First-principles data

rhombohedral Mn$_{5}$Al$_{8}$ by WC -> DOS within ~0.4 eV of E$_{F}$ 0.763 states/eV per atom, spin polarization near E$_{F}$ -8.76 %, max. atomic spin moment m$_{s}$ 2.558 Bohr magnetons
La$_{6}$YAl (P4/mmm) by vdW-DF2 -> DOS within ~0.4 eV of E$_{F}$ 1.472 states/eV per atom